- BeZnHgTe3 (space group Cc): GGA-PBEsol bulk modulus 50 GPa